Calculated properties

## ZnMnO3 (space group R-3)
r2SCAN results
cell volume per atom: 9.7 Å³/atom

## Au4 Cu5 Si1 (space group Cmmm, #65), (010) surface, sites: 1
RPA, on RPBE's structures results
E_ads(H) from the RPA: 0.05 eV
E_ads(O) from the RPA: 2.30 eV
ΔΔE_ads(H − O) at the RPA level: -2.25 eV

## rhombohedral BaTiO3 (space group R3m), (10-10) surface
r2SCAN results
surface formation energy: 1.00 J m⁻²

## Cl10 Hf1 Mo3 (space group C2/m, #12), S_Cl defect
r²SCAN+rVV10, against HSE06's band edges results
donor ionization energy: 3.56 eV
acceptor charge transition level referenced to the VBM: 1.51 eV
depth of the defect's deepest level from the nearer band edge: 1.51 eV
acceptor-related emission peak energy: 1.98 eV
classical barrier for nonradiative carrier capture: 2.44 eV